First-principles data

NbTaO2I6 (space group #8) was studied in r2SCAN+D3(BJ)-ATM (remark: doubtful: it includes the strain energy of another functional's geometry), where its enthalpy of mixing ΔH_mix from the C2/m end members NbOI3 and TaOI3 equals -0.124 meV per atom.